Computed values

crystal	system	theory	ionization energy [eV]
WTe2	sheet, -1% biaxial strain in its plane	PBE	4.61